{"compound": "monoclinic C₈H₁₈N₂Te₄", "space_group": "C2/m", "system": "+1.5% biaxial strain in the (100) plane, other dimensions held", "method": "HSE06+D3(BJ)", "electron band mass [m_0]": 1.23}
{"compound": "MgAlInGeO6", "space_group": "R3", "system": "on the lattice of MgAlInSnO6", "method": "DFT (r2SCAN)", "electron band mass [m_0]": 0.28}
{"compound": "cubic SiBr₄", "space_group": "I-43m", "system": "at 1 GPa", "method": "rev-vdW-DF2", "remark": "doubtful: two programs disagree under rev-vdW-DF2", "electron band mass [m_0]": 1.11}
{"compound": "rhombohedral ordered Hf₀.₇₅Ti₀.₂₅O₂", "space_group": "R-3m", "system": "at 15 GPa", "method": "DFT (r2SCAN)", "electron band mass [m_0]": 2.44}
{"compound": "trigonal ZnS", "space_group": "P3m1", "system": "-1.6% biaxial strain in the (11-20) plane", "experiment": "unstrained ZnS (phase not stated): electron mass = 0.28 m_e (at Γ)", "method": "DFT (PBEsol)", "electron band mass [m_0]": 0.17}
{"compound": "chalcopyrite MgSiP2", "space_group": "I-42d", "system": "-3% uniaxial strain along [110]", "method": "LAK", "electron band mass [m_0]": 0.36}
{"compound": "trigonal MoW₂Se₄Te₂", "space_group": "P3m1", "system": "+0.75% biaxial strain in the (0001) plane", "method": "HSE06+D3", "electron band mass [m_0]": 0.39}
{"compound": "tetragonal BP", "space_group": "P4₂/mnm", "experiment": "BP (zincblende, F-43m): electron mass = 0.67 m_e (300 K)", "method": "DFT (PBEsol)", "remark": "doubtful: the gap is so narrow that the bands may be inverted", "electron band mass [m_0]": 0.35}
{"compound": "scheelite-type WBaO₄", "space_group": "I4₁/a", "system": "+6.75% shear strain between [001] and [110]", "method": "mBEEF", "remark": "doubtful", "electron band mass [m_0]": 2.05}
{"compound": "dolomite MgCaC₂O₆", "method": "hybrid DFT (HSE06)", "electron band mass [m_0]": 1.55}
{"compound": "orthorhombic Mg₄Sn₄Te₃Se₅", "space_group": "Cmm2", "method": "rev-vdW-DF2", "electron band mass [m_0]": 0.30}
{"compound": "ScGa2AlN4", "space_group": "Pmm2", "method": "r2SCAN+rVV10", "electron band mass [m_0]": 0.29}
{"compound": "tetragonal BiBa₄Te₂I", "space_group": "I4/mmm", "method": "DFT (r2SCAN)", "remark": "doubtful", "electron band mass [m_0]": 0.35}
{"compound": "C8H8BrNSe2", "space_group": "P21", "method": "r2SCAN+D3(BJ)", "electron band mass [m_0]": 2.29}
{"compound": "trigonal AlIn₂P₂As", "space_group": "P3m1", "system": "+0.8% biaxial strain in the (0001) plane", "method": "LAK", "electron band mass [m_0]": 0.14}
{"compound": "tetragonal Nb₂CaLi₂O₇", "space_group": "I4/mmm", "method": "WC", "electron band mass [m_0]": 0.40}